First-principles data

Formula	Space group	Method	Shear modulus G [GPa]	Elastic modulus (E) [GPa]
rhombohedral Au6SnGe3Si6P12	No. 160	DFT-r2SCAN	45	117